Simulation summary

## α-cristobalite SiO₂(101) surface with 4.9 single silanol groups per nm², band of the Si-O stretch of OH bonded to Hf and Si (one mode per cell) at the reacting site before the step O-HfCl3* + O → O-HfOCl2* + Cl (earlier: HfCl4 binds at O-H and loses Cl as HCl), A_cell = 1.6 nm²
r2SCAN+rVV10 results
remark: not checked against measurements; less sure, as it couples to atoms that were held
infrared intensity (per cell, field normal to the surface): 29 km/mol